Formula	Space group	Case	Method	Result
ZnCd3O2S2	C2	-	r²SCAN	heat of formation -1.04 eV atom⁻¹
Ta4C	I41/amd	at the lattice parameters of V4C	HSE03+SOC	N(E) within ~0.2 eV of EF 0.445 states/eV per atom
Zr3Te4	R-3m	-	r2SCAN+rVV10	calculated band-gap energy 0.00 eV
LaRh2Pt3	Cmmm	-	BEEF-vdW	N(E) within ~0.2 eV of EF 0.780 states/eV per atom
Al4TeSeS2	R3m	at 4 GPa	r2SCAN+D3(BJ)	cell volume per atom 22.5 Å³/atom
SnGeO4	Cmmm	+3% biaxial strain in the (001) plane, other dimensions held	r²SCAN	strain energy 24.61 meV/atom; half-trace of the in-plane stress tensor (compression negative) 11.75 GPa
MgVI4	R-3m	+3.6% [11-20] uniaxial strain	LDA	softest optical mode frequency at q = 0 (negative if unstable) 21.49 1/cm
CSi2	I41/amd	-	r²SCAN	density 2.884 g/cm³; avg. NN distance rNN 1.942 Å; lattice parameter a 3.311 Å; lattice constant c 14.32 Å; ⟨d⟩ from the C site to its 4 NNs 1.942 Å
TiSnPtS6	R3	at 6 GPa	r2SCAN+D3(BJ)+SOC	calculated band-gap energy 0.17 eV
wolframite-type magnesium molybdate	P2/c	-	MS1	electron effective mass 1.75 m_0
Na2CuAs	Cmcm	+1% [001] uniaxial strain	GGA-PBEsol	strain energy 0.314 meV/atom; uniaxial stress (+ tensile, − compressive) 0.485 GPa
IrRh2P3I5Cl	Cm	-	HISS	calculated band-gap energy 0.94 eV
rhombohedral zinc indium sulfide	-	-	r2SCAN+D3(BJ)	softest optical mode frequency at q = 0 (negative if unstable) 33.43 1/cm
Hf4N4AtBr3	Fmm2	-	rVV10	cell volume per atom 22.7 Å³/atom
Zn4SnSiO8	F-43m	-	PET-OMAD-S (machine-learned potential)	B0 169 GPa
MgZn3S2Te2	C2	+0.8% [100] uniaxial strain	GW (G0W0 from r2SCAN)	calculated band-gap energy 2.98 eV